When orthorhombic ZnRhHo(210) (Pnma) is calculated with PET-MAD, the adsorption energy of intact CH₄ from a machine-learned potential, with geometries optimized by the same potential is -0.29 eV and the dissociative adsorption energy of CH₄ with fragments on neighboring sites, relaxed and evaluated with a machine-learned potential is -0.26 eV.
When hexagonal IrRh₃Sc₂(101̄0) (P6₃/mmc) is calculated with PET-MAD, the adsorption energy of intact CH₄ from a machine-learned potential, with geometries optimized by the same potential is -0.35 eV and the dissociative adsorption energy of CH₄ with fragments on neighboring sites, relaxed and evaluated with a machine-learned potential is -0.97 eV.